Calculated properties

otherwise H-passivated (110) surface of Si, band of the Si-H stretch of SiH bonded to three Si (mixed with the As-H stretch of AsH2 bonded to Si; 3 modes per cell) at the reacting site after the step AsH3(g) → AsH2* + H* (at two bonded surface atoms (bare Si and bare Si)), in-plane cell area of 1.3 nm² / rev-vdW-DF2 (remark: the product may have lower forms) / average bond length for the stretching mode: 1.506 Å